Computed values

DFT (r2SCAN) gives orthorhombic O2 S1 Sr1 [Aea2] (remark: doubtful: the cell and its end members may not have kept one structure) an energy of mixing from SrS3 and SrO3 in the Aea2 structure of -620.8 meV/atom.
hybrid DFT (HSE06) gives orthorhombic O1 S2 Sr1 [Aea2] (remark: doubtful: it includes the strain energy of another functional's geometry) an energy of mixing from SrS3 and SrO3 in the Aea2 structure of 76.01 meV/atom.